Calculated properties

r2SCAN+rVV10 predicts that the reaction Al-O + H2 → Al-H + H-O of one molecule with one Al-O bond in vitreous Zr2Al2O7 (at one 1.86 Å bond picked for a low transition state, with the attacked Al bonded to 5 O, and the leaving O to 2 Al and 2 Zr at angles of 90°, 132° and 140° to the bond, at the transition state) (remark: a learned potential made the glass) has a distance of the departing oxygen atom from the attacked aluminum atom of 2.52 Å, a r(Al_attacked–H_mol) for the molecule's attacking atom of 1.79 Å, a distance between the attacking H of the molecule and the transferred H of 0.81 Å and a distance of the transferred hydrogen atom from the leaving oxygen atom of 1.55 Å.